DFT results

compound	space group	system	theory	remark	result
Ti₂CSi MAX phase	-	-	optB88-vdW	-	DOS near EF (about ±0.4 eV) 0.392 states/eV per atom
CoFe₁₂Ge₃	Pm3̄m	neutral antisite Ge on the Fe sublattice (site 1 of 3), 32-atom supercell	GGA-PBEsol	-	DOS near EF (about ±0.4 eV) 0.967 states/eV per atom; spin polarization near the Fermi level -17.96 %; net spin magnetisation per cell 44.79 Bohr magnetons; maximum local spin moment 2.520 Bohr magnetons
Rh₃Pu (111) surface	Pm3̄m	thickness t = 9.1 Å	SOGGA	doubtful: it includes the strain energy of another functional's geometry	surface formation energy 2.31 J/m2
MnNb	Pm3̄m	-	PBEsol+DMFT	-	calculated energy gap 0.00 eV
Co₄MoTi₅	P4/mmm	-	r²SCAN	-	unit-cell edge length a 3.029 Å; c lattice constant 14.66 Å
WZr₃C₄	R3̄m	-	GGA-PBEsol	-	DOS near EF (about ±0.4 eV) 0.254 states/eV per atom
ULi₆O₆ (101̄1) surface	R3̄m	thickness t = 5.2 Å	HISS+SOC	-	electron affinity χ 1.27 eV
NiPt₂CoFe₂ (110) surface	P4mm	thickness t = 5.6 Å	PET-OMat-S (machine-learned potential)	-	surface formation energy 2.19 J/m2
Cu₂PtY₃Cd₂Mg	Amm2	-	PET-OMat-S (machine-learned potential)	-	incompressibility 72 GPa
XA-type CoFe₂Si	-	-	HSE	doubtful: the cells may be in different spin or electronic states, so their differences needn't come from the stated change	DOS near EF (about ±0.4 eV) 0.516 states/eV per atom; spin polarization near the Fermi level -47.05 %
GaIr₇	Fm3̄m	Ni-on-Ir substitution (next to 12 Ir), x_Ni = 3.57%	r²SCAN	-	unit-cell edge length a 7.666 Å; average distance from the dopant site to its 12 nearest neighbors 2.708 Å; change in cell volume per atom -0.664 %
TiHf₄N₅ (001) surface	I4/m	thickness t = 6.7 Å	HSE	-	WF 2.05 eV
HgZnS2	Pmn21	(010) surface, 8.0 Å film	GGA-PBEsol	-	calculated direct band gap 1.375 eV
AgRh₂Sr₆ (112̄0) surface	P3̄1m	thickness t = 11.0 Å	r²SCAN	-	surface formation energy 0.61 J/m2
LaRh4Ge2	P42/mnm	neutral La vacancy, 28-atom cell, from the pure elements	rMS-RPBEl	doubtful: it includes the strain energy of another functional's geometry	ΔEf 3.93 eV
LaAu2Ag2	I4/mmm	(100) surface, 6.0 Å film	WC	doubtful: it includes the strain energy of another functional's geometry	surface formation energy 1.32 J/m2
MgHgZn4S6	P3m1	neutral S vacancy (site 2 of 6), 36-atom cell	HSE	-	calculated largest eigenvalue gap in the neighborhood of the Fermi level 1.926 eV; calculated energy gap between occupied and unoccupied states 1.926 eV
GaAl₃Pt₁₀Y₂	Amm2	-	PET-OMAD-S (machine-learned potential)	-	isotropic shear modulus μ (Hill approximation) 72.40 GPa; modulus of elasticity (Hill average) 191.7 GPa; maximum phonon frequency at Γ (simulation cell) 372.2 1/cm; enthalpy of mixing ΔH_mix from the I4/mmm end members YPt₅Al₂ and YPt₅Ga₂ 0.830 meV per atom; Poisson's ratio (Voigt–Reuss–Hill average) 0.324; longitudinal sound speed in the polycrystalline material 4.275 km s⁻¹
RhCo3	Pm-3m	(311) surface, 5.4 Å film	HSE	-	calculated energy gap 0.00 eV
GeBi₂Te₄	R3̄m	Rh-on-Ge substitution, 1 out of 4	r2SCAN+rVV10	-	ΔE_sub 0.29 eV
TcRb₂Cl₂Br₄ (101) surface	I4/mmm	thickness t = 5.8 Å	DFT-LDA	-	surface formation energy 0.20 J/m2
ZnRh₂Y₃Mg₃ (101̄0) surface	P6̄2m	thickness t = 12.8 Å	WC	-	WF 2.42 eV
Bi₃ZnMg₃K	R3m	-	HSE	doubtful: it includes the strain energy of another functional's geometry	enthalpy of mixing ΔH_mix from the R3̄m end members KMg₄Bi₃ and KZn₄Bi₃ 9.555 meV per atom
V₄C₂Si	Cmcm	neutral Si vacancy defect, 42-atom host supercell, chemical potentials taken from the elemental phases	MACE-MPA-0 (machine-learned potential)	-	ΔEf 1.96 eV
Bi₃Te₂Se₂	C2/m	-	PET-MAD-S 1.6 (machine-learned potential)	-	incompressibility 26 GPa
Mn₂BrI₅	Amm2	-	r2SCAN+rVV10	-	calculated energy gap 0.00 eV
ZnNaCsS₂	C2/c	-	DFT-LDA	-	V/N 24.7 Å³ per atom
Mg2TeO5	C2/c	neutral Mg-on-Te antisite, 48-atom cell, from the pure elements	TM	doubtful: it includes the strain energy of another functional's geometry	ΔEf 3.38 eV
Al₂CS	I4̄2d	-	PET-OMat-S+D3(BJ) (machine-learned potential)	-	V/N 15.1 Å³ per atom
Nb₂Zr₃CN₄	Cm	neutral antisite C on the N sublattice (site 1 of 4), 30-atom supercell	r2SCAN+SOC	-	DOS near EF (about ±0.4 eV) 0.341 states/eV per atom
LaK₂O₆At (110) surface	Fm3̄m	thickness t = 9.2 Å	GGA-PBEsol	-	electron affinity χ 5.46 eV
Ni₅PdCo₂ (112̄0) surface	R3m	thickness t = 3.8 Å	r²SCAN	-	surface formation energy 2.21 J/m2